Calculated properties

Compound	Symmetry	Method	Result
TmCuGe	P63/mmc	r²SCAN	average volume of thulium atoms by Bader partitioning 15.4 Å³; average volume of copper atoms by Bader partitioning 16.2 Å³; average volume of germanium atoms by Bader partitioning 23.1 Å³
strontium palladium copper germanide (Sr2Pd4CuGe3)	P-4m2	r²SCAN	average volume of strontium atoms by Bader partitioning 18.0 Å³; average volume of palladium atoms by Bader partitioning 21.5 Å³; average volume of copper atoms by Bader partitioning 15.3 Å³; average volume of germanium atoms by Bader partitioning 18.9 Å³
lanthanum palladium copper germanide (La2PdCu3Ge4)	P-4m2	r²SCAN	average volume of lanthanum atoms by Bader partitioning 21.5 Å³; average volume of palladium atoms by Bader partitioning 19.7 Å³; average volume of copper atoms by Bader partitioning 14.9 Å³; average volume of germanium atoms by Bader partitioning 19.3 Å³
Ag13In2	P-1	r²SCAN	average volume of silver atoms by Bader partitioning 17.8 Å³; average volume of indium atoms by Bader partitioning 18.4 Å³
K8As2Po	Immm	r2SCAN+rVV10	average volume of potassium atoms by Bader partitioning 24.8 Å³; average volume of arsenic atoms by Bader partitioning 62.0 Å³; average volume of polonium atoms by Bader partitioning 71.1 Å³
chromium gallium antimonide (CrGa2Sb2)	Ibam	r²SCAN	average volume of chromium atoms by Bader partitioning 12.4 Å³; average volume of gallium atoms by Bader partitioning 17.6 Å³; average volume of antimony atoms by Bader partitioning 28.1 Å³
CaMnO3	Imma	r2SCAN+U	average volume of calcium atoms by Bader partitioning 11.0 Å³; average volume of manganese atoms by Bader partitioning 6.5 Å³; average volume of oxygen atoms by Bader partitioning 11.4 Å³
Mn-Pd-In compound MnPd3In2	Cmmm	r²SCAN	average volume of manganese atoms by Bader partitioning 11.9 Å³; average volume of palladium atoms by Bader partitioning 18.6 Å³; average volume of indium atoms by Bader partitioning 16.1 Å³
molybdenum nickel phosphide (MoNiP2)	P63/mmc	r²SCAN	average volume of molybdenum atoms by Bader partitioning 13.6 Å³; average volume of nickel atoms by Bader partitioning 9.8 Å³; average volume of phosphorus atoms by Bader partitioning 15.1 Å³
Sr-Sn-Bi compound Sr3Sn4Bi	I4/mcm	r²SCAN	average volume of strontium atoms by Bader partitioning 21.1 Å³; average volume of tin atoms by Bader partitioning 37.3 Å³; average volume of bismuth atoms by Bader partitioning 48.2 Å³
magnesium chromium boride (MgCrB4)	I-4m2	r²SCAN	average volume of magnesium atoms by Bader partitioning 4.3 Å³; average volume of chromium atoms by Bader partitioning 8.8 Å³; average volume of boron atoms by Bader partitioning 9.1 Å³
magnesium manganese protactinium oxide (MgMnPa2O8)	C2	r²SCAN	average volume of magnesium atoms by Bader partitioning 4.7 Å³; average volume of manganese atoms by Bader partitioning 7.1 Å³; average volume of protactinium atoms by Bader partitioning 14.8 Å³; average volume of oxygen atoms by Bader partitioning 12.3 Å³
Y6SbP2Se3	C2/m	r²SCAN	average volume of yttrium atoms by Bader partitioning 15.9 Å³; average volume of antimony atoms by Bader partitioning 38.3 Å³; average volume of phosphorus atoms by Bader partitioning 31.5 Å³; average volume of selenium atoms by Bader partitioning 33.1 Å³
Ca4Ag3Si	R-3m	r²SCAN	average volume of calcium atoms by Bader partitioning 14.7 Å³; average volume of silver atoms by Bader partitioning 32.8 Å³; average volume of silicon atoms by Bader partitioning 38.4 Å³
copper palladium zirconium fluoride (CuPdZr2F11)	C2/m	r²SCAN	average volume of copper atoms by Bader partitioning 12.7 Å³; average volume of palladium atoms by Bader partitioning 16.1 Å³; average volume of zirconium atoms by Bader partitioning 9.6 Å³; average volume of fluorine atoms by Bader partitioning 15.1 Å³
Tb-Ni-Ga compound Tb3Ni6Ga2	Im-3m	r²SCAN	average volume of terbium atoms by Bader partitioning 18.2 Å³; average volume of nickel atoms by Bader partitioning 14.0 Å³; average volume of gallium atoms by Bader partitioning 16.8 Å³